Calculated properties

| Crystal | Case | Theory | Remark | Activation energy of permeability (peak of the lowest-barrier path across the glass, gas-phase reference) [eV] | Energy barrier for diffusion along the easiest path through the glass (highest point minus lowest-energy site) [eV] |
|---|---|---|---|---|---|
| low-density non-crystalline SiO2 | one He atom, one amorphous cell, at its Si9O9 ring bottleneck, nearest atom 2.86 Å from the center in the gas-free matrix, minimum penetrant–matrix distance He–O 2.88 Å | PBE0-D3(BJ) on r²SCAN+rVV10 geometries | not checked against measurements; the glass is a bond-switching model | -0.02 | 0.03 |
| OSG (SiCOH) with two methyl groups per three Si atoms (modeled as Si27C18O45H54) | one He atom, in one cell's bottleneck window, ringed by 13 silicon and 13 oxygen atoms, centered 1.48 Å from the nearest atom of the unperturbed matrix, closest approach 2.21 Å between helium and hydrogen | rev-vdW-DF2 on r²SCAN+rVV10 geometries | not checked against measurements; the glass is a bond-switching model | 0.23 | 0.29 |